Calculated properties

Task: estimate the hybrid DFT (HSE06) result for a substitutional Zn impurity at the Al site in CaAl2Se4 (space group Cccm, no. 66) (1-in-12 replacement).
Answer: substitution energy 2.5 eV

Task: estimate the MACE-MPA-0 (machine-learned potential) result for a substitutional Se impurity at the O site (site 1 of 2) in CsK2YbP2O8 (space group P-3m1, no. 164) (1-in-16 replacement).
Answer: substitution energy 2.5 eV

Task: estimate the hybrid DFT (HSE06) result for a substitutional Li impurity at the Zn site in LaZnSi (space group P-6m2, no. 187) (1-in-8 replacement).
Answer: substitution energy 0.6 eV

Task: estimate the hybrid DFT (HSE06) result for a substitutional Sc impurity at the Ti site in TiCoPtAl (space group R3m, no. 160) (1-in-8 replacement) (remark: doubtful: it includes the strain energy of another functional's geometry).
Answer: substitution energy 0.3 eV

Task: estimate the DFT (PBEsol) result for a substitutional Ge impurity at the As site in BaHfAs2O8 (space group P-3, no. 147) (1-in-6 replacement).
Answer: substitution energy 1.0 eV

Task: estimate the SevenNet-0 (machine-learned potential) result for Ru substituting for Hf in HfSiO4 (space group I41/amd) (1 in 8).
Answer: substitution energy 9.8 eV

Task: estimate the DFT (PBEsol) result for a substitutional Zn impurity at the Al site in C11b Cr2Al (1-in-9 replacement).
Answer: substitution energy 0.8 eV

Q: What does rVV10 give for Zn substituting for In in PtInF6 (space group C2/m) (1 in 4)?
A: The substitution energy is 0.5 eV.

Task: estimate the PET-MAD-S 1.6 (machine-learned potential) result for In substituting for Cu (site 3 of 3) in eta2-AlCu (space group C2/m) (1 in 15).
Answer: substitution energy 2.0 eV

Q: What does DFT (r2SCAN) give for a substitutional Bi impurity at the Zn site in Mg2ZnS2Se (space group Cmc2_1, no. 36) (1-in-8 replacement)?
A: The substitution energy is 3.1 eV.

Q: What does SevenNet-l3i5 (machine-learned potential) give for a substitutional Ni impurity at the Fe site (site 2 of 3) in Fe3Co (space group C2/m, no. 12) (1-in-24 replacement) (remark: doubtful: it relaxed to a cell whose proportions differ from the given one's by over 8%)?
A: The substitution energy is 0.1 eV.

Task: estimate the DFT (PBEsol) result for a substitutional Te impurity at the As site (site 3 of 5) in ordered In0.75Ga0.25As0.625Sb0.375 (space group Pm, no. 6) (1-in-10 replacement).
Answer: substitution energy 0.2 eV

Q: What does DFT (PBEsol) give for a substitutional Au impurity at the Zn site in Cu4Zn4Al (space group I4/mmm, no. 139) (1-in-12 replacement)?
A: The substitution energy is -0.4 eV.

Task: estimate the hybrid DFT (HSE06) result for a substitutional Ga impurity at the Ge site (site 2 of 2) in ordered Sn0.25Ge0.125Si0.625 (space group P3m1, no. 156) (1-in-6 replacement) (remark: doubtful: it includes the strain energy of another functional's geometry).
Answer: substitution energy 0.3 eV

Q: What does MACE-MPA-0 (machine-learned potential) give for a substitutional Mg impurity at the Al site in NbRu2Al (space group Fm-3m, no. 225) (1-in-8 replacement)?
A: The substitution energy is 1.2 eV.

Q: What does DFT (PBEsol) give for a substitutional Fe impurity at the Ni site (site 1 of 2) in La4Ni3O8 (La438) (space group I4/mmm, no. 139) (1-in-6 replacement) (remark: doubtful: the cells may be in different spin or electronic states, so their differences needn't come from the stated change)?
A: The substitution energy is -0.1 eV.